Computed values

Task: estimate the GGA-PBEsol result for Ru substituting for Ir (site 1 of 2) in Hf2Ir2CoNiAl2 (P-4m2) (1 in 8) (remark: doubtful).
Answer: net spin magnetisation per cell 3.71 μ_B

Q: What does r²SCAN give for lead incorporated on the magnesium sublattice in antifluorite dimagnesium carbide (1 in 32) (remark: doubtful)?
A: The net spin magnetisation per cell is 0.222 μ_B and the highest spin magnetic moment among all atomic sites is 0.037 μ_B.

Q: What does rVV10 give for antimony incorporated on the hafnium sublattice (4-fold site) in HfZrS3Te (P2/m, No. 10) (1 in 4) (remark: doubtful)?
A: The net spin magnetisation per cell is 0.341 μ_B and the highest spin magnetic moment among all atomic sites is 0.051 μ_B.

Q: What does r2SCAN+rVV10 give for bismuth incorporated on the silicon sublattice in wurtz-stannite copper zinc silicon sulfide (1 in 4)?
A: The net spin magnetisation per cell is 1 μ_B and the highest spin magnetic moment among all atomic sites is 0.124 μ_B.

Q: What does HISS give for carbon incorporated on the nitrogen sublattice (site 1 of 8) in W5Cr3N8 (P3m1, No. 156) (4.17% C)?
A: The net spin magnetisation per cell is 17.65 μ_B and the highest spin magnetic moment among all atomic sites is 2.286 μ_B.

Task: estimate the GGA-PBEsol result for iridium incorporated on the mercury sublattice in zinc-blende mercury selenide (F-43m, No. 216) (1 in 16) (remark: doubtful: the moment doesn't fit the electron count, so bands are partly filled on this k-mesh).
Answer: net spin magnetisation per cell 1.593 μ_B and highest spin magnetic moment among all atomic sites 0.588 μ_B

Q: What does mTASK give for Cu substituting for Mg in wolframite-type MgWO4 (P2/c) (12.5% Cu) (remark: doubtful: the run may have ended in a false, metastable or unconverged electronic or spin state)?
A: The net spin magnetisation per cell is 1.053 μ_B.

Task: estimate the LDA result for tantalum incorporated on the zirconium sublattice in ZrSnPtS6 (P3m1, No. 156) (1 in 4) (remark: doubtful).
Answer: net spin magnetisation per cell 0.002 μ_B and highest spin magnetic moment among all atomic sites 0.001 μ_B

Q: What does r2SCAN+rVV10 give for Cr substituting for Al in wurtzite AlN (P63mc) (1 in 36)?
A: The net spin magnetisation per cell is 3 μ_B and the highest spin magnetic moment among all atomic sites is 2.463 μ_B.

Q: What does rVV10 give for a neutral sulfur antisite on the chlorine site in chromium sulfide chloride (Pmmn, No. 59) (24-atom cell)?
A: The net spin magnetisation per cell is 23 μ_B and the highest spin magnetic moment among all atomic sites is 2.804 μ_B.

Q: What does AM05+U give for manganese incorporated on the cobalt sublattice in Sr2CoTaO6 (Fm-3m, No. 225) (1 in 4) (remark: doubtful: the moment doesn't fit the electron count, so bands are partly filled on this k-mesh)?
A: The net spin magnetisation per cell is 14.55 μ_B and the highest spin magnetic moment among all atomic sites is 3.322 μ_B.

Q: What does rVV10 give for Sn substituting for P in Al2NP (R3m) (1 in 7) (remark: doubtful: the moment doesn't fit the electron count, so bands are partly filled on this k-mesh)?
A: The net spin magnetisation per cell is 0.862 μ_B and the highest spin magnetic moment among all atomic sites is 0.035 μ_B.

Q: What does r2SCAN+rVV10 give for a neutral Pb vacancy (4-fold site) in Pb4F7I (Cmcm) (24-atom cell) (remark: doubtful: the moment doesn't fit the electron count, so bands are partly filled on this k-mesh)?
A: The net spin magnetisation per cell is 1.125 μ_B and the highest spin magnetic moment among all atomic sites is 0.376 μ_B.

Task: estimate the r²SCAN result for zinc incorporated on the tantalum sublattice in wolframite indium tantalate (P2/c, No. 13) (1 in 4).
Answer: net spin magnetisation per cell 3 μ_B and highest spin magnetic moment among all atomic sites 0.822 μ_B

Task: estimate the mTASK result for the neutral tin vacancy in SnSi9 (I-4, No. 82) (40-atom cell).
Answer: net spin magnetisation per cell 2 μ_B and highest spin magnetic moment among all atomic sites 0.189 μ_B

Q: What does r²SCAN give for aluminum incorporated on the molybdenum sublattice (site 4 of 4) in Mo4Se3Te5 (Pm, No. 6) (25% Al) (remark: doubtful: the moment doesn't fit the electron count, so bands are partly filled on this k-mesh)?
A: The net spin magnetisation per cell is 1.428 μ_B and the highest spin magnetic moment among all atomic sites is 1.154 μ_B.

Task: estimate the r2SCAN+D3(BJ) result for a neutral Hg vacancy (site 3 of 4) in CdHg4Zn3S8 (P3m1) (48-atom cell) (remark: doubtful: the moment doesn't fit the electron count, so bands are partly filled on this k-mesh).
Answer: net spin magnetisation per cell 1.249 μ_B and highest spin magnetic moment among all atomic sites 0.190 μ_B

Q: What does GGA-PBEsol give for W substituting for Ga in zinc-blende GaN (F-43m) (1 in 16) (remark: doubtful: the moment doesn't fit the electron count, so bands are partly filled on this k-mesh)?
A: The net spin magnetisation per cell is 2.312 μ_B and the highest spin magnetic moment among all atomic sites is 0.950 μ_B.

Q: What does PBEsol+D3(BJ) give for arsenic incorporated on the sulfur sublattice in MgCdSTe (I2_12_12_1, No. 24) (1 in 8)?
A: The net spin magnetisation per cell is 1 μ_B and the highest spin magnetic moment among all atomic sites is 0.489 μ_B.

Task: estimate the PBEsol+D3 result for Sb substituting for Te in Rb2TeCl6 (I4/m) (1 in 4).
Answer: net spin magnetisation per cell 0.996 μ_B and highest spin magnetic moment among all atomic sites 0.192 μ_B

Task: estimate the SCAN+rVV10 result for carbon incorporated on the nitrogen sublattice in CaSnN2 (I-42d, No. 122) (1 in 16).
Answer: net spin magnetisation per cell 1 μ_B and highest spin magnetic moment among all atomic sites 0.367 μ_B

Task: estimate the r²SCAN result for cadmium incorporated on the tungsten sublattice (site 2 of 2) in monoclinic tungsten(VI) oxide (P2_1/c, No. 14) (1 in 8) (remark: doubtful).
Answer: net spin magnetisation per cell 4 μ_B

Task: estimate the TASK result for arsenic incorporated on the sulfur sublattice in SiSSe (C2/m, No. 12) (10% As).
Answer: net spin magnetisation per cell 0.998 μ_B and highest spin magnetic moment among all atomic sites 0.412 μ_B

Q: What does GGA-PBEsol give for a neutral platinum antisite on the cobalt site in CoPt4 (I4/mmm, No. 139) (25-atom cell) (remark: doubtful)?
A: The net spin magnetisation per cell is 11.79 μ_B.